Calculated properties

At the DFT-r2SCAN level, Ga2Zn15Ba2 (R-3m) shows a mean atomic volume of 18 Å³ per atom. At the DFT-r2SCAN level, SnPd2CaSb (P4/nmm) shows a volume-specific absorption cross-section σ_abs/V of a small sphere in H₂O (400–700 nm) of 32 μm²/μm³ and a volume-specific absorption cross-section σ_abs/V of a small sphere in H₂O (700–1350 nm) of 5.7 μm²/μm³. At the DFT-r2SCAN level, NiBiTe (Pmn21) shows a CIE L* of 81, a CIE 1976 a* coordinate of -1, a color parameter b* of 1 and a CIELAB chroma of 2. According to DFT-r2SCAN, Rh4SnAs3 (Pm) (remark: metallic, and in good metals electrons carry most of the heat) has a Pugh's ratio B/G of 2.59, a speed of sound (longitudinal) of 5.07 km/s, a transverse acoustic velocity of 2.56 km/s, an average speed of sound of 2.87 km/s, a characteristic Debye temperature Θ of 337 K and a glass limit of κ_lat of 0.88 W/m·K.